First-principles data

We ran DFT-LDA on a 2D sheet of NiClBr (space group R3m, no. 160) (1 layer) and found that its largest local magnetic moment (spin contribution) is 1.318 Bohr magnetons.
We ran GGA-PBE on BiLaBa (space group Imm2, no. 44) and found that its E_form is -0.6 eV atom⁻¹.